Computed values

compound	system	functional	remark	log10 of the site-normalized net reaction rate in s⁻¹ at 250 °C, with competing channels neglected	log10 of the site-normalized net reaction rate in s⁻¹ at 400 °C, with competing channels neglected	log10 of the site-normalized net reaction rate in s⁻¹ at 550 °C, with competing channels neglected
dehydrated a-SiO₂ (1.4 free OH nm⁻², strained and exposed Si)	reaction MoCl5 → MoCl4* + Cl* at a full inhibitor layer of aniline (bound by aniline → C6H6N* + H*; 1.4 per nm²), lateral cell area 1.45 nm², under 10 Pa of gas	transition-state theory on HSE06-D3(BJ)//r²SCAN+rVV10	not checked against measurements; its electronic state is in doubt; one patch of a glass that a learned potential made; the product can fall back, so it assumes a further step that takes 1 s; the slab has a lower form; with estimated vibrations	-5.9	-6.6	-7.8